With r2SCAN+rVV10 on r2SCAN geometries, we obtain for brittle cleavage along a (100) sheet of Fe solutes occupying Ti lattice sites in titanium nitride (#225) (Fe at 2.79 atoms per nm² = 1 per 4 primitive cells of the plane, no net charge, fracture between atomic planes spaced 2.12 Å, Ti+N-terminated on both sides) (remark: not checked against measurements) a change in relaxed ideal work of fracture per Fe atom (energy at the new surface minus that in the bulk, negative if embrittling) of -0.21 eV, a relative change in relaxed cleavage energy compared with the pristine crystal of -2.7 % and a relaxed W_sep (total for the two surfaces) of 3.48 J/m2.